DFT results

r2SCAN+rVV10 gives Mo2Te3Se in P-6m2 a hole eff. mass (ab plane) of 0.83 mₑ and a hole effective mass along [001] of 30 mₑ. r2SCAN+rVV10 predicts that Ba$_{3}$Pt$_{2}$As$_{4}$ in C2/m has a shortest Pt–As bond length of 2.44 Å, a shortest Ba–As bond length of 3.30 Å and a shortest Ba–Pt bond length of 3.34 Å. DFT-r2SCAN predicts that ScZrFe$_{2}$ in P4/mmm has an ε$_{2}$ at 0.5 eV excluding the intraband (Drude) term of 61, an ε$_{2}$ at 0.75 eV excluding the intraband (Drude) term of 27, an ε$_{2}$ at 1 eV excluding the intraband (Drude) term of 16, an ε$_{2}$ at 1.25 eV excluding the intraband (Drude) term of 17, an ε$_{2}$ at 1.5 eV excluding the intraband (Drude) term of 15 and an ε$_{2}$ at 2 eV excluding the intraband (Drude) term of 15. DFT-r2SCAN gives CaYZnAl in F$\bar{4}$3m a Fermi-level DOS projected onto Ca 3d orbitals (per eV per Ca atom) of 0.48, a Fermi-level DOS projected onto Y 4d orbitals (per eV per Y atom) of 0.64, a Fermi-level DOS projected onto Zn 3d orbitals (per eV per Zn atom) of 0.007 and a Fermi-level DOS projected onto Al 3p orbitals (per eV per Al atom) of 0.22. DFT-HSE06 gives La4In5S13 in Pbam a computed band gap in the presence of spin-orbit coupling of 0.00 eV. DFT-r2SCAN gives LaYS$_{2}$F$_{2}$ in P4mm a shear modulus of 50.4 GPa, a Young's modulus of elasticity of 130 GPa, a Poisson's ratio of 0.29, a density ρ of 5.16 g/cm³, a bulk modulus B of 105 GPa and a universal anisotropy index A^U of 0.10. r2SCAN+rVV10 predicts that Cs$_{2}$GeCl$_{5}$F in I4mm has a mean Bader charge on cesium atoms of 0.88 e, a mean Bader charge on germanium atoms of 2.10 e, a mean Bader charge on chlorine atoms of -0.62 e and a mean Bader charge on fluorine atoms of -0.75 e. r2SCAN+rVV10 predicts that Ba2Cu2SbP in P-6m2 has a magnitude of the Sb quadrupole coupling constant of 52.7 MHz, a frequency of the uppermost Sb NQR line of 15.8 MHz, a phosphorus electric field gradient (V$_{zz}$) of -4.87 ×10²¹ V/m² and an EFG asymmetry parameter η at the P site of 0.00. DFT-r2SCAN gives HfV$_{4}$Ru$_{5}$ in P4/mmm a net magnetic moment μ of 0.0 μB/atom. r2SCAN+rVV10 gives Ta$_{3}$SBr$_{7}$ in Cm a rate of change of the band gap with pressure of -0.1 meV/GPa, a computed ∂E$_{g}$/∂(ln V) of 0.00 eV, a computed volume deformation potential of the minimum direct band gap of -0.08 eV and a bulk modulus B of 28.9 GPa. r2SCAN+rVV10 predicts that C$_{12}$H$_{12}$Eu$_{2}$O$_{16}$ in P$\bar{1}$ has a shear modulus of 15.8 GPa, a Young's modulus of elasticity of 41.2 GPa, a Poisson's ratio of 0.30, a density ρ of 2.77 g/cm³, a bulk modulus B of 25.0 GPa and a universal anisotropy index A^U of 4.2. DFT-r2SCAN predicts that Sc$_{3}$NiAl$_{3}$Ge$_{2}$ in P$\bar{6}$2m has a wavelength at the reflectance minimum of 400 nm and a R$_{min}$ at the reflectivity dip of 46 %. DFT-r2SCAN gives PbBiOsO$_{6}$ in P$\bar{3}$1c a computed band gap in the presence of spin-orbit coupling of 0.00 eV. DFT-r2SCAN predicts that antiferroelectric NaCN in Pmmn has an electron effective mass of 2.00 mₑ. DFT-r2SCAN predicts that Si(PO$_{4}$)(OH) in C2/c has an electron effective mass of 0.49 mₑ. DFT-r2SCAN gives W$_{2}$IrPt in Pmmm a shear modulus of 186 GPa, a Young's modulus of elasticity of 472 GPa, a Poisson's ratio of 0.27, a density ρ of 20.8 g/cm³, a bulk modulus B of 337 GPa and a universal anisotropy index A^U of 0.87.